Simulation summary

formula; space group; case; method; remark; result
Pt₃CuMo₄; Amm2, orthorhombic; -; DFT (r2SCAN); -; resistivity at 300 K 28.2 μΩ cm
ScAgGa; P-6m2; -; PET-OMat-S (machine-learned potential); -; bulk modulus 83 GPa
Ba2AgAsO6; I4/m; on the lattice of Ba2AgSbO6; hybrid DFT (HSE06); -; "mean distance to the nearest neighbour 2.082 Å; mean distance from the As site to its 6 nearest neighbours 1.892 Å"
CdMn₂Y; R3m, rhombohedral; -; DFT (PBEsol); doubtful; lowest optical phonon at the zone centre (negative if imaginary) 119.0 cm⁻¹
AlGa₅InP₇; R3m, rhombohedral; -; DFT (r2SCAN); without LO-TO splitting; highest zone-center phonon 465 cm-1
AuPt₂Y₂Ca; I4mm, tetragonal; -; OFR2; -; density of states within about 0.4 eV of the Fermi level 0.546 states/eV per atom
Lu3C2; P-3m1; -; MACE-MPA-0 (machine-learned potential); -; bulk modulus 87 GPa
ordered AlP₀.₅Sb₀.₅; P3m1, trigonal; at 1 GPa; PBEsol+D3; -; volume 23.9 Å³/atom
MoTa₂N₃; R32, rhombohedral; -; hybrid DFT (HSE06); -; density of states within about 0.2 eV of the Fermi level 0.313 states/eV per atom
SrCu2SiAs; I4mm; on the lattice of SrPd2SiAs; SG4; -; calculated band gap 0.00 eV
Ga₃Cu₂; P-3m1, trigonal; on the lattice of Cu2Al3; DFT (r2SCAN); -; calculated band gap 0.00 eV
Ni8Sn; I4/mmm; -3% biaxial strain in the (001) plane; hybrid DFT (HSE06); doubtful; "energy relative to the unstrained cell 23.00 meV/atom; mean in-plane stress, positive in tension -10.88 GPa"
Au₂RhY; P4/mmm, tetragonal; -; DFT (PBEsol); without LO-TO splitting; highest zone-center phonon 193 cm-1
ZnMgGe; F-43m, cubic; -; DFT (PBEsol); -; formation energy -0.07 eV/atom
VZn₄PN₆; Cm, monoclinic; -; DFT (PBEsol); -; static dielectric constant 13.8
Sn3SiGe4; Pmm2; -; DFT (r2SCAN); -; volume 26.8 Å³/atom
ordered KNa₀.₅Li₀.₅Te₀.₅Se₀.₅; I2₁2₁2₁, orthorhombic; -; hybrid DFT (HSE06); doubtful: it includes the strain energy of another functional's geometry; energy of mixing from K2NaLiTe2 and K2NaLiSe2 in the P-4m2 structure 10.87 meV/atom
Al₂InNP₂; P3m1, trigonal; at 16 GPa; PBE0; -; calculated band gap 1.94 eV
Zn₃Rh₂La; P6/mmm, hexagonal; -; PBEsol+SOC; -; density of states within about 0.2 eV of the Fermi level 0.499 states/eV per atom
KCs₂Br₃; P-3m1, trigonal; -; DFT (LDA); -; electron effective mass 0.34 m_e
ordered MgMnSe₀.₅Te₁.₅; P-4m2, tetragonal; -; r2SCAN+rVV10; not the ground state; volume 30.8 Å³/atom
Sr₂SiO₄ (strontium orthosilicate); I4/mmm, tetragonal; -; r2SCAN+D3(BJ); -; electron effective mass 0.54 m_e
ordered Cd₀.₈Zn₀.₂S₀.₆Se₀.₄; Imm2, orthorhombic; -; PET-OMat-S+D3(BJ) (machine-learned potential); -; bulk modulus 57 GPa
PtKCsH₂; R3m, rhombohedral; -; DFT (PBEsol); -; "elastic constant C33 24.94 GPa; elastic constant C44 4.56 GPa; Poisson's ratio (Hill average) 0.351; longitudinal speed of sound in a polycrystal 2.206 km/s; transverse speed of sound in a polycrystal 1.056 km/s; elastic Debye temperature 117.4 K"